Compound; System; Method; Remark; ΔE_vac (adsorbate-covered minus adsorbate-free surface) [eV]
fluorinated m-HfO2(001) with 7.6 bridging F/nm²; intact adsorbed GeH4, coverage 0.95 per nm²; r2SCAN on r2SCAN+rVV10 geometries; "one of several forms of this termination; the surface is metastable, as it has a lower form"; -0.46